Calculated properties

| Crystal | Symmetry | Method | Result | observed |
|---|---|---|---|---|
| Ca5YGe3 | Imm2 | r2SCAN | signed distance to the hull of all other phases (positive above) 41 meV/atom; electronic density of states at the Fermi level N(EF) 0.48 per eV per atom | - |
| WBSe3 | #164 | HSE06 | theoretical band gap 1.84 eV | - |
| Cs2NdYTe4 | #10 | r2SCAN | elastic shear modulus 17 GPa; Young's modulus (Y) 42 GPa | - |
| Y3GaC | #62 | r2SCAN | average volume per atom 22.7 Å³/atom | - |
| PbS | Cmcm | optB86b-vdW | formation enthalpy -0.56 eV atom⁻¹ | PbS (Fm-3m): formation enthalpy -100.4 kJ/mol (298 K) |
| NaTaW3O12 | #15 | HSE06 | theoretical band gap 4.61 eV | - |
| Lu12AuTa3O26(O2) | #3 | r2SCANh | magnetization M 0.00 μB/atom | - |
| lanthanum(II) bromide | #164 | r2SCAN+rVV10 | formation enthalpy -2.03 eV atom⁻¹ | - |